Computed values

Q: What does PBE give for triclinic Hf$_{2}$Ta$_{2}$O$_{9}$ (space group No. 2)?
A: The enthalpy of formation is -3.06 eV per atom.

Q: What does r2SCAN+rVV10 give for InTaS3I (space group P21)?
A: The enthalpy of formation is -0.91 eV per atom.